DFT results

## YSc4N5 (C2/m)
DFT-PBE results
remark: doubtful: the gap is so narrow that the bands may be crossed or inverted
calculated electronic band gap: 0.0 eV

## Al3GaAs4 (P-43m), -0.75% biaxial strain in the (111) plane
GW (G0W0 from PBEsol) results
calculated electronic band gap: 1.8 eV
experiment: unstrained Ga0.25Al0.75As (alloy, F-43m): band gap = 2.0 eV (300 K, indirect, Schottky barrier photoresponse)

## GaAl3Sb4 (Cm)
GLLB-SC results
calculated electronic band gap: 1.3 eV

## monoclinic ordered Sn0.5Ge1.5SiN4 (Pm, monoclinic)
DFT (LDA) results
calculated electronic band gap: 2.3 eV